First-principles data

β-gallium(III) oxide (C2/m), defect pair of a Zr substitutional on Ga and a Ga-site vacancy, in its lowest form at each charge by DD-r²SCAN (remark: its two charges lie on unlike sites or axes; not checked against measurements) -> transition level above valence band (0/-2) 2.74 eV, pressure coefficient of the transition level's height above the valence band (0/-2) 13 meV/GPa, pressure coefficient of the transition level's depth below the conduction band (0/-2) 32 meV/GPa
Zn2SnO4 (P4122), interstitial Au by HSE06 hybrid DFT (remark: a lower state may be missing; the guest may have taken a host atom's site; spin-orbit coupling matters here, and is left out; less sure for a partly filled d or f shell; the host's gap may be too narrow; this method missed its lab check) -> transition level above valence band (+4/+3) 0.70 eV, transition level below conduction band (+4/+3) 2.61 eV, transition level above valence band (+3/+1) 0.98 eV, transition level below conduction band (+3/+1) 2.33 eV
diamond-cubic Ge (Fd-3m), As on Ge's site next to As on Ge's site, in its lowest form at each charge by DD-r²SCAN (remark: the pair may not be bound) -> transition level above valence band (+1/0) 0.42 eV, pressure coefficient of the transition level's height above the valence band (+1/0) -12 meV/GPa, pressure coefficient of the transition level's depth below the conduction band (+1/0) 60 meV/GPa
zinc-blende cadmium telluride (F-43m), interstitial Au atom by r²SCAN+rVV10 with HSE06 band edges + a hydrogenic model with r²SCAN's band mass (remark: a lower state may be missing; spin-orbit coupling matters here, and is left out; less sure for a partly filled d or f shell) -> transition level above valence band (+1/0) 1.56 eV, transition level below conduction band (+1/0) 0.01 eV
MgZnO2 (Pmc21), Ir substitutional on Mg, an ordered alloy by DD-RSH-CAM (remark: spin-orbit coupling matters here, and is left out; less sure for a partly filled d or f shell; the host's gap may be too wide) -> transition level above valence band (0/-1) 5.40 eV, transition level below conduction band (0/-1) 0.33 eV
wurtzite BeO (P63mc), Rh on Be's site by DD-RSH-CAM (remark: less sure for a partly filled d or f shell; the host's gap may be too wide) -> transition level above valence band (-1/-2) 8.85 eV, transition level below conduction band (-1/-2) 2.81 eV, transition level above valence band (-2/-3) 9.52 eV, transition level below conduction band (-2/-3) 2.14 eV
tetragonal rutile tin dioxide, defect pair of a Ga substitutional on Sn and a Ga substitutional on Sn, in its lowest form at each charge by DD-r²SCAN (remark: the pair may not be bound; not checked against measurements) -> transition level above valence band (-1/-2) 2.13 eV, pressure coefficient of the transition level's height above the valence band (-1/-2) -1 meV/GPa, pressure coefficient of the transition level's depth below the conduction band (-1/-2) 55 meV/GPa
cristobalite-like germanium diselenide (I-42d), Sc substitutional on Ge by DD-RSH-CAM (remark: less sure for a partly filled d or f shell; this method missed its lab check) -> transition level above valence band (+1/-1) 0.71 eV, transition level below conduction band (+1/-1) 2.14 eV
GaAl3P4 (P-43m), interstitial Au, an ordered alloy by G₀W₀@r²SCAN + r²SCAN relaxation energies (remark: a lower state may be missing; spin-orbit coupling matters here, and is left out; less sure for a partly filled d or f shell; a charge may not be stable; not converged with the cell's size; not checked against measurements) -> transition level above valence band (+1/0) 1.83 eV, transition level above valence band (0/-1) 1.85 eV
β-silicon nitride, Nb substitutional on Si by G₀W₀@r²SCAN + r²SCAN relaxation energies (remark: less sure for a partly filled d or f shell; a charge may not be stable; an unsure finite-size correction; the carriers may be the host's own; the host's gap may be too narrow; not converged with the cell's size; not checked against measurements) -> transition level above valence band (-3/-4) 5.92 eV
Zn4SeS3 (P-43m), Er substitutional on Zn, an ordered alloy by HSE06 + a hydrogenic model with r²SCAN's band mass (remark: the host's gap may be too narrow; this method missed its lab check; 4f levels left out) -> transition level above valence band (+1/0) 3.00 eV, transition level below conduction band (+1/0) 0.03 eV
rutile germania (P42/mnm), Si substitutional on O by DD-RSH-CAM (remark: an unsure finite-size correction; the host's gap may be too wide) -> transition level above valence band (+6/+4) 2.68 eV, transition level below conduction band (+6/+4) 2.51 eV
silicon-I, defect pair of B on a lattice site and a Si self-interstitial, net spin 1 μB at charge 0 and 0 μB at charge -1 by HISS (remark: one charge is never the lowest (negative U); this method missed its lab check) -> transition level above valence band (0/-1) 1.01 eV, transition level below conduction band (0/-1) 0.41 eV
monoclinic ZrO2 (P21/c), Mg on Zr's site next to Ti on Zr's site, in its lowest form at each charge by HSE06 hybrid DFT (remark: the pair may not be bound; its two charges lie on unlike sites or axes; not checked against measurements) -> transition level above valence band (-2/-3) 4.30 eV, pressure coefficient of the transition level's height above the valence band (-2/-3) 20 meV/GPa, pressure coefficient of the transition level's depth below the conduction band (-2/-3) -24 meV/GPa
Ti atom inserted into amorphous HfAl2O5, mean over cells' lowest sites by r²SCAN+rVV10 on r²SCAN geometries (remark: not checked against measurements; a learned potential made the glass; an electronic state is unsure) -> transition level above valence band (+3/0) 3.70 eV
HfZrO4 (Pc), C on O's site next to W on Hf's site, an ordered alloy, in its lowest form at each charge by DD-r²SCAN (remark: its two charges lie on unlike sites or axes; not checked against measurements) -> transition level above valence band (-1/-2) 5.38 eV, pressure coefficient of the transition level's height above the valence band (-1/-2) 22 meV/GPa, pressure coefficient of the transition level's depth below the conduction band (-1/-2) -8 meV/GPa
monoclinic hafnia, interstitial W atom, in its lowest form at each charge by HSE06 hybrid DFT (remark: the spin is unsure; not checked against measurements) -> transition level above valence band (+1/0) 4.46 eV, pressure coefficient of the transition level's height above the valence band (+1/0) -24 meV/GPa, pressure coefficient of the transition level's depth below the conduction band (+1/0) 25 meV/GPa
4H-silicon carbide, defect pair of a Sc substitutional on Si and a Sc substitutional on Si, on the quasi-cubic site of Si and the quasi-cubic site of Si, net spin 0 μB at charge 0 and 1 μB at charge -1, in a metastable form at charge -1 by HSE06 hybrid DFT (remark: the spin is unsure; may be a broken-symmetry spin state) -> transition level above valence band (0/-1) 0.51 eV, transition level below conduction band (0/-1) 2.63 eV
hafnon (hafnium silicate), defect pair of a P substitutional on Si and Si on the Hf site, in its lowest form at each charge by DD-r²SCAN (remark: its two charges lie on unlike sites or axes; not checked against measurements) -> transition level above valence band (0/-1) 6.29 eV, pressure coefficient of the transition level's height above the valence band (0/-1) 53 meV/GPa, pressure coefficient of the transition level's depth below the conduction band (0/-1) -29 meV/GPa
Mg3CdTe4 (P-43m), Pd substitutional on Mg, an ordered alloy by HSE06 hybrid DFT (remark: spin-orbit coupling matters here, and is left out; less sure for a partly filled d or f shell; the host's gap may be too narrow) -> transition level above valence band (+1/0) 0.40 eV, transition level below conduction band (+1/0) 2.35 eV, transition level above valence band (0/-1) 1.25 eV, transition level below conduction band (0/-1) 1.50 eV, transition level above valence band (-1/-2) 2.41 eV, transition level below conduction band (-1/-2) 0.35 eV
Al7BN8 (Cm), interstitial Li atom, an ordered alloy by G₀W₀@r²SCAN + r²SCAN relaxation energies (remark: a lower state may be missing; the carriers may be the host's own; the host's gap may be too narrow; not converged with the cell's size; not checked against measurements) -> transition level above valence band (+1/0) 4.34 eV
cubic Y2O3 (Ia-3), Si on Y's site, on the Y site with 6 O neighbours at a mean 2.28 Å, net spin 1 μB at charge 0 and 0 μB at charge -1, in a metastable form at charge -1 by HISS (remark: one charge is never the lowest (negative U); the host itself traps this carrier about as well; this method missed its lab check) -> transition level above valence band (0/-1) 6.33 eV, transition level below conduction band (0/-1) 0.09 eV
adjacent nitrogen substituents on two tellurium sites of the same plane in free-standing monolayer 2H-MoTe2 by r²SCAN+rVV10 with spin–orbit coupling (remark: such values missed their lab check) -> transition level above valence band (+1/0) -0.24 eV, transition level below conduction band (+1/0) 1.28 eV, transition level relative to the vacuum level (+1/0) -5.19 eV, transition level above valence band (0/-1) 0.67 eV, transition level below conduction band (0/-1) 0.37 eV, transition level relative to the vacuum level (0/-1) -4.28 eV
carbon (Fd-3m), divacancy, net spin 0 μB at charge +2 and 1 μB at charge +1 by HISS (remark: this method missed its lab check) -> transition level above valence band (+2/+1) 0.19 eV, transition level below conduction band (+2/+1) 5.83 eV
in-layer Nb interstitial defect in free-standing ML 2H-MoS2 by HSE06 hybrid DFT (remark: the same atoms are lower as another defect; such values missed their lab check) -> transition level above valence band (0/-1) 1.35 eV, transition level below conduction band (0/-1) 0.87 eV, transition level relative to the vacuum level (0/-1) -5.02 eV
α-aluminum oxide, interstitial Ta atom by r²SCAN with HSE06 band edges (remark: a lower state may be missing; the guest may have taken a host atom's site; spin-orbit coupling matters here, and is left out; less sure for a partly filled d or f shell; an unsure finite-size correction; the host's gap may be too narrow) -> transition level above valence band (+5/+4) 3.19 eV
wurtzite ZnO (P63mc), Re on Zn's site, in its lowest form at each charge by DD-r²SCAN (remark: not checked against measurements) -> transition level above valence band (+3/+2) 2.25 eV, pressure coefficient of the transition level's height above the valence band (+3/+2) -35 meV/GPa, pressure coefficient of the transition level's depth below the conduction band (+3/+2) 50 meV/GPa
Ga7AlAs8 (F-43m), C on Ga's site, an ordered alloy, on the 4a site with 4 As neighbours at a mean 2.46 Å by r²SCAN with HSE06 band edges (remark: spin-orbit coupling matters here, and is left out; this method missed its lab check) -> transition level above valence band (+1/0) 0.98 eV, transition level below conduction band (+1/0) 0.50 eV, transition level above valence band (0/-1) 1.27 eV, transition level below conduction band (0/-1) 0.22 eV
low quartz (silica), Tc substitutional on Si, net spin 3 μB at charge -2 and 4 μB at charge -3, in a metastable form at charge -2 by r2SCAN meta-GGA (remark: an unsure charge correction; this method missed its lab check) -> transition level above valence band (-2/-3) 6.50 eV, transition level below conduction band (-2/-3) 0.11 eV
GaAl7N8 (Cm), Re substitutional on Ga, an ordered alloy by r²SCAN with HSE06 band edges (remark: spin-orbit coupling matters here, and is left out; less sure for a partly filled d or f shell; the host's gap may be too narrow) -> transition level above valence band (-1/-2) 4.92 eV, transition level below conduction band (-1/-2) 0.31 eV
zinc-blende gallium arsenide (F-43m), defect pair of a S substitutional on As and an As-site vacancy, net spin 0 μB at charge +2 and 1 μB at charge +1 by HSE06 hybrid DFT (remark: one charge is never the lowest (negative U); the pair isn't bound at some charges) -> transition level above valence band (+2/+1) 0.57 eV, transition level below conduction band (+2/+1) 0.78 eV
GaAlSb2 (P-4m2), H substitutional on Sb, an ordered alloy by DD-RSH-CAM (remark: a charge may not be stable; spin-orbit coupling matters here, and is left out) -> transition level above valence band (+2/0) 0.23 eV, transition level below conduction band (+2/0) 0.93 eV